DFT results

In2Ga4Te5Se, Se(Te)⁰ (site 5 of 5) in a sheet, cell size N_atoms = 36 by HSE06 (remark: doubtful) → VBM depth below vacuum 5.59 eV
monoclinic Co3Ni8 (100) surface in C2/m, no. 12, thickness t = 7.5 Å by HSEsol → total magnetic moment per atom 1.18 Bohr magnetons per atom
trigonal Au4AgCu2Sn5 in P3m1, no. 156 by HISS → electronic DOS in a window of about ±0.4 eV centered on the Fermi energy 0.299 states/eV per atom
Ra2TeF2 in I4/mmm by r2SCAN (remark: doubtful) → directionally averaged hole effective mass (harmonic mean) 0.699 m_e